Computed values

* Ca₂MgGe₂ in P4/mbm: r²SCAN volume 24 Å³ per atom